Calculated properties

| formula | symmetry | case | functional | remark | result |
|---|---|---|---|---|---|
| a single Hf adatom at an A step (with a square microfacet) of Pt(111) | - | - | r2SCAN+rVV10 | the adatom is metastable, as it's lower once it enters or rearranges the surface; the slab's magnetism may be an artefact | step-foot site energy referenced to the terrace -1.602 eV |
| 4H-SiC | P63mc | Cl on C's site, 4H polytype, hexagonal (h) C site, charge -1, no free-carrier scattering, 1e20 defects/cm³, averaged over directions | HSE06 (partly with r2SCAN force constants) + T-matrix and Boltzmann transport | the same calculation in r2SCAN missed its lab check on dopants that give free carriers; the defect's scattering is probably a little low; from a small supercell, whose images affect the defect strongly | 300 K lattice thermal conductivity with phonon MFPs boundary-limited to 20 nm 23.1 W/(m K); 300 K lattice thermal conductivity with phonon MFPs boundary-limited to 100 nm 47.3 W/(m K); 300 K lattice thermal conductivity with phonon MFPs boundary-limited to 1000 nm 96.3 W/(m K) |
| a-InGaZnO (In:Ga:Zn = 5:1:6) | - | In atom (bonded to 4 O and 1 H; to 5 O without the defect; 1.88 Å from the defect) at an O vacancy holding one H (charge -1; as H on metal; the missing O was bonded to 3 In and 1 Zn; nearest metals Zn at 1.7 Å, In at 1.9 Å, In at 2.7 Å, Zn at 3.1 Å and In at 3.2 Å) | DFT-r2SCAN | such values missed their lab check, which had only other elements; a learned potential made the glass; metals trap two of the electrons, and in HSE06 such forms are almost never as stable as charge +1 | ¹¹⁵In NMR quadrupolar coupling parameter C_Q 223 MHz; electric field gradient asymmetry parameter 0.24 |
| GaN | - | Cd_Ga-Ca_Ga, charge +1, spin 3/2, about C1 symmetry, nucleus: Ga with 4 N at 1.92 to 1.96 Å, 1.96 Å from the atom with the most spin, the higher in isotropic coupling's size of 2 such | DFT-HSE06 | a state with opposed spins is lower; the ground state is unsure; the isotropic part lacks core polarization | smallest-magnitude principal value of the ⁶⁹Ga hyperfine tensor -33.0 MHz; intermediate-magnitude principal value of the ⁶⁹Ga hyperfine tensor -34.4 MHz; largest-magnitude principal value of the ⁶⁹Ga hyperfine tensor -35.1 MHz |
| an extra Sn atom in porous organosilicate glass (SiCOH) with two methyl groups to three Si | - | Fermi level at mid-gap | r2SCAN+rVV10 on r2SCAN geometries | not checked against measurements; the glass is a bond-switching model; a higher charge may be more stable; no lower charge was tried | energetically favored charge state 0.00 e |
| Mg/Zr co-substituted AlN in the layered hexagonal phase, kept flat, with cation-site fractions of 8.33% and 8.33%, respectively | - | ε_xx = ε_yy = -3% referred to the wurtzite phase's (0001) plane, one SQS realization, Al40Mg4Zr4N48 | HSE06 on r2SCAN+rVV10 geometries | not checked against measurements | total energy relative to the wurtzite-structure film 547.5 meV per formula unit |
| β-Si3N4(0001) with 6.0 Si-H and 6.0 NH per nm² | - | etch step (*N)2(*NH)SiH + HF(g) + H2O(g) → (*N)(*NH)SiHF + *NH + H2O(g) (HF breaking the Si-N back bond (to *N), with H2O as the proton's relay), 1.50 nm² cell | HSE06-D3(BJ)//r2SCAN+rVV10 with a CCSD(T) cluster correction | not checked against measurements; a better way to the gas may need less | desorption energy E_des of the volatile product 0.28 eV |
| MoP | No. 187 | C_i center, most stable site, C taken from diamond | r2SCAN+rVV10 on rescaled r2SCAN geometries | not checked against measurements | dissolution energy neglecting zero-point vibrations 3.94 eV |
| gas-phase protolysis Al(CH3CH(CH3)O)(CH3)2 + CH3C(O)OH → Al(CH3C(O)O)(CH3)2 + CH3CH(CH3)OH | - | - | ωB97X-D3(BJ) | - | length of the first reactant's aluminum–oxygen bond undergoing reaction 1.70 angstrom; BO_Mayer(Al–O) of the reacting bond in reactant 1 1.14; q_Hirshfeld(Al) in the first reactant 0.61 e; separation between the H and O atoms of the second reactant's reacting bond 0.97 angstrom; Mayer bond order (MBO) of the reactive H–O bond in the second reactant 0.95 |
| cubic diamond (C) | - | Sn_C-Al_C, charge 0, spin 1/2, about Cs symmetry, nucleus: C with 4 C at 1.52 to 1.55 Å, 4.19 Å from the atom with the most spin | DFT-HSE06 | - | ¹³C isotropic hyperfine parameter a_iso 14.3 MHz; b(¹³C) (where A∥ = a + 2b) 1.17 MHz; spin density integrated over the atom's Voronoi cell 0.010 electrons; s-orbital spin population in the atom's PAW sphere 0.002 electrons; N_p↑ − N_p↓ in the atom's PAW sphere 0.004 electrons |
| slab of Al0.25Ga0.75N with SiO2-covered polar faces | - | N atom (bonded to 1 Al at 1.93 Å, 1 Si at 1.97 Å and 3 Ga at 1.97 to 2.31 Å; bonded to the added Si; 3.6 Å into the Al0.25Ga0.75N from the interface at the metal face (0001) of Al0.25Ga0.75N) at a Ga dangling bond (backed by three N) with Si in place of the Ga (charge +2; 1.6 Å into the Al0.25Ga0.75N from the interface at the metal face (0001) of Al0.25Ga0.75N) in a stack | PBEsol ΔSCF on HSE06 geometries | atoms' shifts narrowly missed their lab check; one small model of the interface | N 1s chemical shift relative to the same atom in the absence of the defect 1.43 eV; initial-state part of the defect-induced N 1s BE shift (same atom, with vs. without the defect) 1.53 eV; final-state relaxation contribution to the N 1s BE shift vs. the same atom with no defect -0.10 eV |
| the reaction CO* → C* + O* on Al/Co-terminated CoAl(110) precovered with 6.6 CO per nm² | - | 0.91 nm² cell | r2SCAN+rVV10//rev-vdW-DF2 | the same calculation in rev-vdW-DF2 missed its lab check on clean surfaces' barriers; the layer rearranges into a higher form than its reference, and a lower one may exist; the slab's lower magnetic state isn't used | E_a from the adsorbed reactant 1.70 eV; difference in gas-referenced transition-state energy between the covered and clean surfaces (covered − clean) 0.23 eV |
| bixbyite In2O3 | No. 206 | V_O-Si_In, charge +3, C1 symmetry, local vibrational mode: the 4th highest of 4, mainly a stretch of O-Si | DFT-r2SCAN | - | KE(O)/KE(mode) for O at 1.69 Å from defect Si (higher ratio of 2 such atoms) 0.44; fraction of the mode's kinetic energy localized on the defect's Si atom 0.27; KE(O)/KE(mode) for O at 1.66 Å from defect Si (higher ratio of 2 such atoms) 0.10; kinetic energy distribution (KED) fraction for the more weakly contributing of 2 O atoms located 1.66 Å from the defect Si 0.07; kinetic energy distribution (KED) fraction for the more weakly contributing of 2 O atoms located 1.69 Å from the defect Si 0.04; displacement angle θ relative to ⟨110⟩ (defect Si) 6 ° |
| silyl-transfer reaction MoO2F2 + Si2Cl6 → MoO2(SiCl3)F + SiCl3F in the gas phase | - | - | transition-state theory with Eckart tunneling on r2SCAN-D4//ωB97X-D3(BJ) | not checked against measurements | log10 k at 100 °C (high-pressure limit, k in cm³ molecule⁻¹ s⁻¹) -42.6; log10 k at 200 °C (high-pressure limit, k in cm³ molecule⁻¹ s⁻¹) -36.9; log10 k at 300 °C (high-pressure limit, k in cm³ molecule⁻¹ s⁻¹) -33.1; log10 k at 400 °C (high-pressure limit, k in cm³ molecule⁻¹ s⁻¹) -30.5 |
| H-covered Si(100)-p(2×1) with all dimers doubly occupied (one H per dimer Si) | - | surface Si atom (bonded to H and 3 Si, and to Cu of the adsorbate; level with the adsorbate-free surface's top heavy atom) beside the adsorbed product of the step Si-H* + Cu(hfac)2 → Si-Cu(hfac)* + Hhfac, at a coverage of 0.85/nm² | r2SCAN on r2SCAN+rVV10 geometries | the product may have lower forms | Bader effective charge of silicon in the ground state 0.53 e; Bader charge on Si in the core-hole state, including the charge of the hole -0.67 e |
| substitutional nitrogen (N_O) near the interface in an amorphous Al2O3-on-InGaZn4O7 stack, both layers amorphous | - | at a depth of 6.4 Å in amorphous InGaZn4O7 from interface 1, with 1 Ga, 1 In and 2 Zn nearest neighbors | DFT-HSE06 | one site in one model; a nearby site is lower; a lower state of another sort isn't counted; includes a wider rearrangement of the stack; not converged with the cell's size; this method missed its lab check | effective correlation energy U for defect charge q = +4 -0.43 eV |
| amorphous SiO2 with one OH group to six Si (modelled as Si36O75H6) | - | one Cl2 molecule, at one cell's bottleneck, in a ring of 8 Si and 8 O atoms, centred 0.69 Å from the nearest atom of the undisturbed glass, closest contact Cl to H 2.17 Å | r2SCAN+rVV10 | the glass is a bond-switching model; a lower path may be missing | jump length across the barrier 2.3 angstrom; maximum net displacement of a glass atom in the jump over the barrier 0.5 angstrom; migration energy E_m for that individual jump from its shallower side, computed with coarser settings 0.24 eV; E_TS − E(deeper site) for that single hop at coarser settings 0.60 eV |
| ZnInGaO4 | R3m | Cr on Ga's site, ordered model, charge +1, 2 unpaired electrons, no free-carrier scattering, 1e20 defects/cm³ | PBEsol (partly with r2SCAN force constants) + T-matrix and Boltzmann transport | the same calculation in r2SCAN missed its lab check on dopants that give free carriers; the defect's scattering is probably a little low; leaves out scattering by the defect's spin or reorientation; the real, disordered material conducts heat much less well | mode-averaged phonon-defect scattering rate at ν = 0.5 THz 0.0053 ns⁻¹ |
| InAl3As4 | No. 215 | Ru_Al center, ordered alloy | DFT-r2SCAN | - | Bader charge of the Ru atom in charge state +1 0.17 e; Bader charge of the Ru atom in charge state 0 0.17 e; Bader charge of the Ru atom in charge state -2 0.08 e |
| monoclinic HfO2 | - | V_O-Si_Hf, 3-fold Hf-coordinated O site, mean distance 2.08 Å, total magnetic moment 1 μB for q = +1 and 0 μB for q = 0, metastable configuration for q = 0 | DFT-HSE06 | one charge is never the lowest (negative U); the host also self-traps holes; such values missed their lab check | emission linewidth at 0 K for hole capture by the 0 charge state 0.61 eV |
| Br-modified Ge(100) (1.6 Br atoms/nm² added to the clean p(2×2) buckled-dimer surface) | - | recoil ejection of Br from the surface, bromine at the very top of the slab, attached through 1 Br–Ge bond, recoiling perpendicularly outward, 0 K, 1.28 nm² cell | r2SCAN molecular dynamics | not checked against measurements | estimated outward kinetic energy of the ejected Br atom after a recoil of 3.845 eV 0.08 eV; estimated outward kinetic energy of the ejected Br atom after a recoil of 4.91 eV 1.33 eV |
| a-InGaO (In:Ga = 1:2) | - | Ga atom (bonded to 4 O; 2.40 Å from the defect) at interstitial H (charge +1; as a hydroxyl; nearest metals Ga at 2.2 Å, Ga at 2.4 Å, Ga at 2.5 Å, In at 2.9 Å and Ga at 3.3 Å) | DFT-r2SCAN | not checked against measurements; a learned potential made the glass; without the cell's charged background, about 0.2 eV higher per unit of positive charge; with the core hole its sign may differ | Ga 1s binding energy shift without final-state effects, relative to the Ga average in the defect-free film 0.34 eV; Ga 1s binding energy shift in the initial-state approximation, relative to the same atom without the defect 0.17 eV |
| reaction NiCp(NO)* + H* → Ni(NO)* + CpH* on Ni/Si-terminated NiSi(111) precovered with 2.6 H per nm² | - | 1.16 nm² surface supercell | harmonic transition-state theory on r2SCAN+rVV10//rev-vdW-DF2 | the same calculation in rev-vdW-DF2 missed its lab check on clean surfaces' barriers; the layer rearranges into a higher form than its reference, and a lower one may exist; a lower path, on which other bonds change too, may exist; only an estimate, as no saddle converged; may be too fast, as any rise to the separated fragments isn't counted; further bonds break past the saddle | log10(k_f/s⁻¹) at 200 °C, per site at unit coverages -8.1; log10(k_f/s⁻¹) at 300 °C, per site at unit coverages -4.2; log10(k_f/s⁻¹) at 400 °C, per site at unit coverages -1.5 |
| fivefold site of FeF3(01-12) | - | reaction Fe(CH3)* + F* + CH4(g) → Fe(CH3)2* + HF(g) at a top Fe atom (originally bonded to 5 F), surface unit cell of 1.33 nm² | r2SCAN+rVV10 | not checked against measurements; a state may be metastable; its electronic state is in doubt | energy change on ligand uptake 2.07 eV |
| bare TiN(100) surface | - | surface Ti atom (bonded to 5 N, and to N of the adsorbate; 0.2 Å above the adsorbate-free surface's top heavy atom) beside the adsorbed product of the step SiMe3(NHSiMe3) → SiMe3* + NHSiMe3*, at a coverage of 0.86/nm² | PBEsol ΔSCF on r2SCAN+rVV10 geometries | its lab check passed, but had no case like this; the program warned about the relaxation's electronic state; the product may have lower forms | ΔE_B(Ti 2p3/2) relative to the substrate line 0.47 eV |
| Nb (110) surface, no adsorbates | - | etch step CHF3(g) → CHF (on 4 Nb) + 2 F (each on 3 Nb) (CHF3 breaking its C-F bond), surface unit cell of 1.23 nm² | transition-state theory on RPBE//r2SCAN+rVV10 | not checked against measurements | base-10 logarithm of the forward rate per unoccupied site in s⁻¹, from the gas at 1 Torr, 25 °C -14.9; base-10 logarithm of the forward rate per unoccupied site in s⁻¹, from the gas at 1 Torr, 250 °C -7.3; base-10 logarithm of the forward rate per unoccupied site in s⁻¹, from the gas at 1 Torr, 600 °C -2.9 |
| aqueous-phase Hf–O bond scission in the cluster model Hf(OH)3–OAl(OH)2(H2O) of doped or mixed HfO2 by a HF + H3O⁺ etchant | - | with 3 extra waters treated explicitly, 1 mol L⁻¹ preassembled etchant, metal first coordinates the incoming group | LC-ωPBE-D3(BJ)/SMD//B3LYP-D4 | this method missed its lab check; the change with temperature is unreliable; the metal has fewer neighbors than in many solids, so may react far more easily than its film; the metal may hold too few waters; ωB97M-V's barriers on metals are below measured ones; forms with a further bridge, which can be much lower, were left out | decadic logarithm of the Eyring–Polanyi rate per bond in s⁻¹ at 80 °C with the pre-formed etchant complex at 1 mol dm⁻³ 5.0 |
| clean hexagonal La2O3(0001) | - | ordered monolayer of the phosphonic acid C12H27O3P (R-PO(OH)2 → RPO3H* + H*, R = dodecyl, H* on a surface anion) | r2SCAN+rVV10 on rev-vdW-DF2 geometries | this kind of calculation missed its lab check; at one density or more, protons moved, so the layer isn't quite the equation's product; at one density or more, includes a rearrangement of the surface | optimal packing density among 2.99, 3.74 and 4.99 (lowest energy per molecule) 2.99 molecules/nm² |
| thermal ALD of Mo on Mo(110) from MoCp2Cl2, then HI, then H2 | - | doses: 10 Pa for 2 s then 100 Pa for 10 s then 100 Pa for 10 s, with 5 s purges | a mean-field microkinetic model on RPBE//rev-vdW-DF2 (worse than guessing on published processes) | this model missed its lab check; the precursor already loosens a ligand as it lands; the model has no sink for the precursor's carbon, so any that stays limits growth; no growth of Mo, with solid C favoured; that may be false, as this functional puts deposition too far uphill | net Mo deposition per ALD cycle at 100 °C 0.00 atoms/nm²; net Mo deposition per ALD cycle at 200 °C 0.00 atoms/nm²; net Mo deposition per ALD cycle at 300 °C 0.00 atoms/nm²; net Mo deposition per ALD cycle at 400 °C 0.038 atoms/nm² |
| first transition state for cleavage of the Si-N bond in the silicon nitride cluster model Si(OH)F2-NHSiH3 by aqueous H2F3⁻ | - | 3 further explicit waters, etchant at 1 mol/L, associative path; at this point: Si-F forms | ωB97M-V/SMD//B3LYP-D4 | - | Wiberg bond order between the central Si and the leaving N 0.81; IAO charge on the central Si atom 1.96 e; net atomic charge of the leaving N from IAO population analysis -1.20 e; Wiberg bond order (WBO) of the forming silicon–fluorine bond 0.18 |
| bilayer of GaSe-type In2SeTe (Se-In-In-Te from the bottom) in AbbA CaaC stacking | - | anion positions in capital letters, lowest atomic plane first | rev-vdW-DF2 | not checked against measurements; sensitive to the choice of valence shells | total energy relative to the AbbA BccB-stacked bilayer 6.65 meV per unit cell; interlayer spacing d (between the facing atomic planes) 3.144 angstrom |
| hydroxylated anatase TiO2(001), with 4.7 terminal OH per nm² | - | surface Ti atom (bonded to 4 O, and to O of the adsorbate; 1.4 Å below the adsorbate-free surface's top heavy atom) beside adsorbed atomic O, coverage 0.78 per nm² | PBEsol ΔSCF on r2SCAN+rVV10 geometries | the real surface's full reconstruction is left out; a bond of the surface opens; less sure for a transition metal in a compound | ΔE_B(Ti 2p3/2) relative to the substrate line -0.34 eV |